When Ni3Co3Fe (P63/m, no. 176) is calculated with r²SCAN, the lead of parallel spins with both orders on one structure is 98.9 meV per magnetic atom, the change of the lead of parallel spins for each 1% more volume is -0.95 meV per magnetic atom, the size of the moments with parallel spins over that in the opposed order is 1.04 and the excess volume of parallel spins over the opposed order is -0.66 %. When Hf3Ni7 (P-1) is calculated with r²SCAN, the density is 11.82 g/cm³, the energy above competing phases is 39 meV/atom, the cohesive energy is 5.63 eV/atom and the states at Fermi level is 0.60 per eV per atom.